Calculated properties

Task: estimate the r²SCAN result for an In atom (neighbours O at 2.03, 2.10, 2.13, 2.13 and 2.30 Å; nearest metal Ga at 2.89 Å; 2.46 Å from the defect) at interstitial H (charge +1; as a hydroxyl; nearest metals In at 2.5 Å, Ga at 2.5 Å, Zn at 2.5 Å, In at 2.5 Å and In at 3.0 Å) in amorphous form of InGaZnO₄ (remark: not checked against measurements; a learned potential made the glass; without the cell's charged background, about 0.2 eV higher per unit of positive charge; with the core hole its sign may differ).
Answer: initial-state In 1s binding-energy shift (relative to its element's mean in the defect-free film) 0.21 eV and initial-state In 1s binding-energy shift (relative to the same atom without the defect) 0.62 eV